{"formula": "Si", "sg": "C2/m", "case": "(110) facet, hydrogen-terminated film, 10.8 Å thick", "xc": "rVV10", "remark": "doubtful: it includes the strain energy of another functional's geometry", "surface energy γ relative to the bulk crystal and gas-phase H2 [J/m2]": 0.141}
{"formula": "SnGe2", "sg": "I41/amd", "case": "(001) facet, hydrogen-terminated film, 18.0 Å thick", "xc": "HSE06 hybrid DFT", "remark": "doubtful: it includes the strain energy of another functional's geometry", "surface energy γ relative to the bulk crystal and gas-phase H2 [J/m2]": 0.459}
{"formula": "ordered Sn0.25Ge0.75", "sg": "R3m", "case": "(11-20) facet, hydrogen-terminated film, 8.3 Å thick", "xc": "DFT-LDA", "surface energy γ relative to the bulk crystal and gas-phase H2 [J/m2]": 0.196}
{"formula": "GeSi5", "sg": "Pmn21", "case": "(100) surface, 7.7 Å film, hydrogen-capped", "xc": "SCAN", "remark": "doubtful: it includes the strain energy of another functional's geometry", "surface energy γ relative to the bulk crystal and gas-phase H2 [J/m2]": 0.155}